First-principles data

Formula & Symmetry & System & Method & Remark & Total magnetic moment per atom [μB/atom] \\
\hline
orthorhombic CoIr$_6$Ru$_5$ & Immm & - & vdW-DF2 & - & 0.05 \\
WCo8 & I4/mmm & - & DFT-PBEsol & - & 0.99 \\
Ru2Co2NiAl5 & Amm2 & (010) surface, 8.1 Å film & HSE12s & - & 0.31 \\
rhombohedral PtMn$_3$S$_8$ & R$\bar{3}$m & two-dimensional crystal, 2 ML & DFT (r2SCAN) & - & 0.75 \\
Fe7Pt6 & R-3m & - & BEEF-vdW & - & 1.61 \\
MgMnIn4Se3S5 & Cm & - & DFT-PBEsol & - & 0.35 \\
monoclinic Co$_3$CsO$_6$(010) surface & C2/m & film thickness 8.4 Å & DFT-PBEsol & - & 0.40 \\
rhombohedral CuRhIrBa & R3m & - & DFT-PBEsol & - & 0.17 \\
tetragonal Co$_2$RhSc$_3$(110) surface & P4/mmm & film thickness 8.8 Å & DFT-PBEsol & - & 0.00 \\
cubic AlCo$_3$(110) surface & Fm$\bar{3}$m & film thickness 4.0 Å & HISS & doubtful: the cells may be in different spin or electronic states, so their differences needn't come from the stated change & 1.35 \\
MoRhCo2 & P3m1 & (11-20) surface, 4.0 Å film & hybrid DFT (HSE06) & - & 1.14 \\
tetragonal CoCdOS & P4/nmm & - & DFT-PBEsol & - & 0.22 \\
NiCoLaAs$_2$ & - & (100) surface slab, with a thickness of about 8 Å & hybrid DFT (HSE06) & - & 0.32 \\
MnAu5Cu6 & Immm & - & DFT-PBEsol & - & 0.32 \\
Ga$_2$Pt$_2$Ca & - & (100) surface slab, ~8 Å thick, indexed on the ordered crystal's axes, outermost Ca replaced by Eu & DFT-PBEsol & - & 0.71 \\
cubic AlFeMnTi(110) surface & F$\bar{4}$3m & film thickness 8.2 Å & DFT (r2SCAN) & doubtful & 0.87 \\